binary-encounter-Bethe (BEB) theory on Hartree-Fock orbitals with an ωB97M-V threshold predicts that gaseous YEtCl2 (name: dichloro(ethyl)yttrium) (remark: not checked against measurements; Hartree-Fock's electronic state may differ from DFT's) has a total EI cross section (70 eV) of 15.9 Å², a total EI cross section (100 eV) of 15.3 Å², a total EI cross section (200 eV) of 11.9 Å², a total EI cross section (500 eV) of 6.88 Å² and a total EI cross section (1000 eV) of 4.14 Å².
r2SCAN meta-GGA predicts that an In atom (neighbours O at 2.06, 2.08, 2.09, 2.09 and 2.38 Å; nearest metal In at 3.11 Å; 2.36 Å from the defect) at an O vacancy (charge +2; the missing O was bonded to 4 In; nearest metals In at 2.1 Å, In at 2.4 Å, In at 2.6 Å, In at 2.6 Å and Zn at 3.4 Å) in amorphous indium gallium zinc oxide with an atomic ratio of In:Ga:Zn = 10:1:1 (remark: not checked against measurements; a learned potential made the glass; without the cell's charged background, about 0.2 eV higher per unit of positive charge; with the core hole its sign may differ) has an initial-state In 1s core-level binding energy shift relative to the In average in the defect-free film of 0.29 eV and an initial-state ΔBE(In 1s) vs. the same atom without the defect of 0.49 eV.
rev-vdW-DF2 gives dissociation of cyclic CH(SiI)CHCHCHCH* into (Cp)* + SiI* on Si-terminated NbSi2(10-12) (remark: not checked against measurements; a pose with a barely broken bond is lower) a reaction energy for separately adsorbed reactants and products of -0.30 eV.
rev-vdW-DF2 gives the reaction Al(CH3)2Cl2* → Al(CH3)2Cl* + Cl* on Al-terminated Al3Ti(110) (remark: this method puts whole depositions too far uphill; an adsorbate has partly split) a reaction energy for separately adsorbed reactants and products of 0.13 eV.
rev-vdW-DF2 gives the surface reaction CCHCHCCCHO(ads) + O(ads) → CCHCHCCCO(ads) + OH(ads) on Mo(111) (remark: this method missed its lab check) a barrier height from the separately adsorbed reactants of 1.35 eV.
LAK on r²SCAN geometries predicts that an O atom (bonded to 2 Ga and 1 Zn; 3.09 Å from the defect) at an O vacancy holding one H (charge +1; as H on metal; the missing O was bonded to 3 Ga; nearest metals Ga at 2.0 Å, Ga at 2.4 Å, Ga at 2.5 Å, Ga at 3.1 Å and Zn at 3.5 Å) in amorphous Ga-Zn oxide (Ga:Zn = 5:1) (remark: such values missed their lab check; a learned potential made the glass) has an electric quadrupole coupling constant C_Q of the O-17 nucleus of 4.77 MHz.
B2GP-PLYP-D3(BJ)//ωB97X-D3(BJ) gives gaseous AuCl (name: gold monochloride) (remark: not checked against measurements) a vertical electron affinity of 2.02 eV, an EA_ad of 2.13 eV and an anion vertical detachment energy of 2.37 eV.
ωB97M-V//PBE0-D3(BJ) predicts that the gas-phase reaction GaMe2(OEt) → GaMe2(OH) + C2H4 (remark: not checked against measurements) has an enthalpy of activation at 298 K (one step) of 260.6 kJ mol⁻¹, a single-step barrier height in Gibbs free energy at 298 K and 1 bar of 258 kJ mol⁻¹, a single-step barrier height in Gibbs free energy at 500 K and 1 bar of 256 kJ mol⁻¹ and a single-step barrier height in Gibbs free energy at 700 K and 1 bar of 254 kJ mol⁻¹.
RPBE on rescaled r²SCAN geometries predicts that one oxygen atom introduced into the amorphous Ta4N structure (in one cell, at the highest saddle of the easiest endless path, with nearby atoms Ta 2.02, Ta 2.05, Ta 2.08, Ta 2.09 Å away, without zero-point energy) (remark: not checked against measurements; a most stable site has a host atom moved to another place, and a lower one may have been missed; for H in metallic glasses such barriers are mostly above the measured ones; a learned potential made the glass) has a diffusion activation energy of 1.66 eV.
r2SCAN meta-GGA gives an aluminum-for-nitrogen substitution (Al_N) in hafnium nitride (HfN) in Fm-3m (chemical potentials bounded by the elemental phases or spontaneous vacancy formation, competing compounds not considered) (remark: not checked against measurements) a dissolution energy of Al from bulk Al (Hf-rich) of 5.17 eV and a dissolution energy of Al from bulk Al (N-rich) of 6.06 eV.
harmonic transition-state theory on r²SCAN+rVV10//rev-vdW-DF2 gives the reaction CH4* → CH3* + H* on Rh(111) (remark: the same calculation in rev-vdW-DF2 missed its lab check on barriers; the slab's lower magnetic state isn't used) a decadic logarithm of the forward rate coefficient in s⁻¹ at 200 °C of 6.3, a decadic logarithm of the forward rate coefficient in s⁻¹ at 300 °C of 7.1, a decadic logarithm of the forward rate coefficient in s⁻¹ at 400 °C of 7.7, a log10(k_rev/s⁻¹) at 300 °C, per site at unit coverages of 6.9 and a log10 of the reaction probability per incident gas molecule at 300 °C of -3.6.
TASK on r²SCAN geometries gives ZnO:F (P6₃mc) with [F] = 5.9×10²⁰ cm⁻³ (1.39% of O sites) (periodic dopants in the neutral charge state, lattice vectors of the r2SCAN-relaxed undoped host, spin-orbit effects omitted) (remark: not checked against measurements) a doped-to-undoped band velocity ratio at the Fermi surface, corrected for supercell band folding of 1, a Bloch spectral weight of the unfolded band at the Fermi level E_F of 99 %, a fluorine admixture in the band at the Fermi energy of 0.4 % and a contribution of the replaced host atom to the band at the Fermi surface before doping of 0.7 %.